Calculated properties

GGA-PBEsol run on hydrogen at the symmetric [-111] tilt boundary Σ7 (321) of bcc tungsten, 1.06 solute atoms/nm² (remark: the same calculation in r2SCAN missed its lab check) finished: segregation energy from its most stable site in bulk W (negative if bound) (most stable site) = -1.02 eV